{"formula": "Fr3K2AgSb2", "sg": "R-3m, No. 166", "xc": "DFT (PBEsol)", "hole mass (harmonic mean over directions) [m_e]": 1.067, "shear modulus (Hill average) [GPa]": 8.32, "Young's modulus (Hill average) [GPa]": 21.20, "elastic constant C11 [GPa]": 29.69, "elastic constant C12 [GPa]": 10.68, "elastic constant C13 [GPa]": 5.69}
{"formula": "Rb2CaZn2Se4", "sg": "C2/m", "xc": "TASK", "remark": "doubtful", "hole mass (harmonic mean over directions) [m_e]": 0.967}
{"formula": "CsRbTe3", "sg": "Cmc21, No. 36", "xc": "AM05", "hole mass (harmonic mean over directions) [m_e]": 1.202}
{"formula": "ordered CsHgBrI0.5Cl1.5", "sg": "Pm, No. 6", "xc": "GAM", "remark": "doubtful", "hole mass (harmonic mean over directions) [m_e]": 2.816}